Calculated properties

formula	space group	method	volumetric mass density [g/cm³]	energy above the convex hull of competing phases [meV atom⁻¹]	electronic DOS g(EF) [per eV per atom]
Zr2GeSiTe2	P-4m2	PBEsol	7.09	3	0.09